Calculated properties

Q: What does r2SCAN+rVV10 give for NaLi2NpBr8 (space group P-1)?
A: The conduction-band density-of-states effective mass is 13 mₑ, the N_C (300 K) is 1.2e+21 per cm³, the E(next same-spin CB) − E(lowest CB) is 0.01 eV, the m_h* is 6.1 mₑ, the m_h* (DOS) is 6.5 mₑ and the hole effective density of states (Nv) at room temperature is 4.1e+20 per cm³.

Task: estimate the r2SCAN+U result for CrF6PbRb (space group P3).
Answer: on-site magnetic moment m_Cr 2.38 μB

Task: estimate the r2SCAN+rVV10 result for BiNa3Sc2Te6 (space group C2/m).
Answer: ⟨q_Bader⟩(Na) 0.85 e, ⟨q_Bader⟩(Bi) 0.90 e, ⟨q_Bader⟩(Sc) 1.72 e and ⟨q_Bader⟩(Te) -1.15 e

Task: estimate the DFT (r2SCAN) result for O6RhTeY (space group P-31c).
Answer: electron occupation of the 5p subshell per tellurium atom 1.2, occupied Te 5p band center relative to the valence band maximum -6.72 eV, electron occupation of the 2p subshell per oxygen atom 4.9 and occupied O 2p band center relative to the valence band maximum -3.88 eV

Q: What does r2SCAN+rVV10 give for AuRbSe (space group Cmcm)?
A: The m_h* (∥ c) is 0.54 mₑ, the hole effective mass along the a axis is 0.96 mₑ and the hole effective mass along the b axis is 2.9 mₑ.

Task: estimate the DFT (r2SCAN) result for Fe3PtTi4 (space group P4/mmm).
Answer: resistivity × MFP, worst axis 12.5 ×10⁻¹⁶ Ω m² and current spin polarisation P 71 %

Q: What does r2SCAN+rVV10 shifted to the HSE06 gap give for Rb5Te5U (space group C2/m)?
A: The RI (long-wavelength limit) is 2.39, the ion-clamped dielectric constant is 5.71, the refractive index at a wavelength of 589 nm is 2.29, the static electronic birefringence is 0.206, the refractive-index anisotropy at 589 nm is 0.479 and the absorption threshold for vertical transitions at α = 1 μm⁻¹ is 1.16 eV.

Q: What does r2SCAN+rVV10 give for C20H24Br2N8O6S2 (space group P-1)?
A: The hole effective mass along the a axis is 14 mₑ.

Task: estimate the DFT (r2SCAN) result for AsLu4S3 (space group I4/mmm).
Answer: resistivity × MFP, worst axis 14.2 ×10⁻¹⁶ Ω m²

Q: What does r2SCAN+U give for AcCa2O6U (space group R3)?
A: The on-site magnetic moment m_U is 0.91 μB.

Task: estimate the r2SCAN+rVV10 result for ScTe2Tl (space group R-3m).
Answer: electron effective mass in the ab plane 0.59 mₑ and electron effective mass along c 11 mₑ

Task: estimate the DFT (r2SCAN) result for CHfNNb (space group R3m).
Answer: electron occupation of the 2p subshell per nitrogen atom 4.1 and E_F-referenced center of mass of the occupied N 2p partial DOS -5.37 eV